DFT results

gas-phase reaction PdCp(allyl) + H2 → PdCpH + propene / PBE0-D3(BJ) (remark: not checked against measurements) / reaction enthalpy at 298 K 119.3 kJ/mol / reaction entropy at 298 K and 1 bar 75 J/(mol K)
SiMeCl3 adsorbed on α-quartz SiO2(0001) with 9.7 geminal silanols per nm², adsorbed as the whole molecule, 0.70 per square nanometre / rev-vdW-DF2//r2SCAN+rVV10 (remark: the same calculation in r2SCAN+rVV10 missed its lab check) / adsorption energy (negative if bound) -0.31 eV
Rh (Fm-3m, no. 225), exchange of a solute Re atom with a neighboring Rh vacancy, hop length 2.69 Å, hop vector (0, 0.5, 0.5) in units of the lattice vectors a, b, c / RPBE + a wind-force scattering model (remark: the same calculation in r2SCAN missed its lab check; not relaxed in its magnetic state; its sign is often wrong in transition metals) / electron-wind coefficient K, the wind's effective charge times the resistivity (negative if pushed along the electron flow) (current along the jump) 134 μΩ cm
Ge–Si bond cleavage by aqueous OH⁻ in Ge(OSiH3)3-SiH3 (a cluster model of SiGe beneath its native oxide), 3 additional explicit water molecules, 1 M etchant, associative mechanism / B3LYP-D4/C-PCM (remark: this method missed its lab check; ωB97M-V's barriers for Ge and SiGe are far above those from measured etch rates) / Gibbs energy rise at 25 °C (between the two points that set ωB97M-V's barrier) 118.1 kJ/mol
clean AlN (11-20), reaction In(CH3)3(g) → In(CH3)2* + CH3* (dissociative adsorption; In(CH3)2 goes to the N atom and CH3 to the Al atom) at two bonded surface atoms (bare Al and bare N), A = 1.07 nm² per surface cell / HSE06-D3(BJ)//r2SCAN+rVV10 (remark: not checked against measurements) / adsorption energy before reaction (negative if bound) -2.52 eV
LaF3(0001), ligand transfer F* + SiCl4 → Cl* + SiFCl3, which hands Cl to a top La atom (originally bonded to 9 F; already with 1 Cl in place of as many F), 1.33 nm² cell / RPBE//r2SCAN+rVV10 (remark: r2SCAN+rVV10 missed its lab check on barriers; other bonds change too; the barrier may be largely the molecule's release from another site) / activation barrier (from the adsorbed state) 0.84 eV / transition-state energy (relative to the separated reactants) 1.21 eV / reverse barrier (from the adsorbed products) 1.28 eV / overall barrier (largest rise from any state to a later one, desorption included) 1.21 eV
gaseous GeF(NH2), name: amidofluorogermanium / ωB97X-D3(BJ) / Hirshfeld charge on the Ge atom 0.36 e / Hirshfeld charge on the F atom -0.28 e / Hirshfeld charge on the amido ligand -0.09 e
reaction CoO2(g) + e⁻ → CoO⁻(g) + O(g) / B2GP-PLYP-D3(BJ)//ωB97X-D3(BJ) (remark: not checked against measurements; a ground state's spin is unsure) / thermochemical threshold energy at 0 K 2.02 eV
Ti(OMe)4 adsorbed on bare C54-TiSi2(001), coverage 0.64 per nm², intact / rev-vdW-DF2 (remark: the slab relaxes otherwise than in r2SCAN+rVV10; the thin slab distorts; the surface is metastable, as it has a lower form; a bond of the surface opens) / shortest bond from adsorbate O to surface Ti 1.97 Å
Si DB with three C nearest neighbours near the interface of SiO2/4H-SiC, polar faces, 0.8 Å into the 4H-SiC from interface 1, the Si face, (0001), of 4H-SiC against SiO2, total charge -1, reaction: Si-H + H in a bond of the channel → bare Si + H2 / r2SCAN + harmonic transition-state theory (remark: one path at one site in one model; the bonds that change differ from those named; an end point may not be fully relaxed; more than one step, with one saddle converged; the reactants have a lower arrangement; only H's modes are counted; no tunnelling; the same calculation in HSE06 missed its lab check) / kinetic isotope effect on the forward rate, hydrogen over deuterium (at 125 °C) 2.9 / kinetic isotope effect on the forward rate, hydrogen over deuterium (at 400 °C) 2.0
amorphous InGaZnO4 (cooled at 270 K/ps), O atom (bonded to 2 Ga and 1 Zn; 3.09 Å from the defect) at an O vacancy holding one H (charge +1; as H on metal; the missing O was bonded to 1 In, 1 Ga and 1 Zn; nearest metals Ga at 1.8 Å, Zn at 1.9 Å, In at 2.2 Å, Zn at 3.2 Å and Ga at 3.2 Å) / r2SCAN meta-GGA (remark: such values missed their lab check; a learned potential made the glass) / quadrupole coupling C_Q of ¹⁷O 3.85 MHz / field-gradient asymmetry η 0.65
amorphous 10:1:1 indium-gallium-zinc oxide, O atom (of a hydroxyl; neighbours In at 2.10 Å (which has 6 O), In at 2.20 Å (6 O), In at 2.27 Å (6 O); H at 1.037 Å; 1.04 Å from the defect) at interstitial H (charge +1; as a hydroxyl; nearest metals In at 2.5 Å, In at 2.6 Å, In at 2.8 Å, In at 2.9 Å and In at 2.9 Å) / HSE06 on r2SCAN geometries (remark: such values missed their lab check; a learned potential made the glass; the structure isn't a minimum in HSE06; includes a lasting rearrangement of the glass) / quadrupole coupling C_Q of ¹⁷O 4.18 MHz / field-gradient asymmetry η 0.32
unimolecular gas-phase decomposition of HfF3(OH) to HfF3 + OH / B2GP-PLYP-D3(BJ)//ωB97X-D3(BJ) (remark: not checked against measurements) / bond dissociation energy at 0 K 5.80 eV
Si3N4/GaN stack with interfaces on the polar GaN faces, N atom (bonded to 3 Si at 1.63 to 1.80 Å; 3.8 Å from the defect's centre; 4.1 Å into the amorphous Si3N4 from the interface at the Ga face (0001) of GaN) at an N vacancy (charge -1; 5.5 Å into the amorphous Si3N4 from the interface at the Ga face (0001) of GaN) in a stack / HSE06 hybrid DFT (remark: one small model of the interface; includes a wider rearrangement of the stack; atoms move off their sites; a bond of the stack has broken) / intrinsic-atomic-orbital (IAO) charge of N (ground state) -1.14 e
Hf2Si2O5N2 glass, reaction Si-O + H2O → Si-OH + H-O of one molecule with one Si-O bond, at a 1.7 Å bond chosen as representative, where the Si under attack is bound to 3 O and 1 N and the departing O to 2 Si and 1 Hf, that O having back bonds at 121° and 127° to the bond / transition-state theory on r2SCAN+rVV10 (remark: not checked against measurements; a learned potential made the glass; other bonds change too; includes the molecule's move from another atom, where it may react more easily; no tunnelling or back reaction) / log10 of the prefactor in s⁻¹ (including the zero-point term, 25 °C) 14.5 / log10 of the prefactor in s⁻¹ (including the zero-point term, 400 °C) 13.7 / log10 of the prefactor in s⁻¹ (including the zero-point term, 900 °C) 13.4
Si3N4 (P63/m, no. 176), β-Si3N4-type phase, tensile loading in the [2-1-13] direction, all other stresses zero / r2SCAN meta-GGA / distance between the Si-N neighbours that the load stretches most (at 12.5% tensile strain) 1.803 Å / distance between the Si-N neighbours that the load stretches most (at 15% tensile strain) 1.825 Å / distance between the Si-N neighbours that the load stretches most (at 17.5% tensile strain) 1.852 Å / distance between the Si-N neighbours that the load stretches most (at 19.2% tensile strain) 1.875 Å / distance between the Si-N neighbours that the load stretches most (at 20% tensile strain) 1.884 Å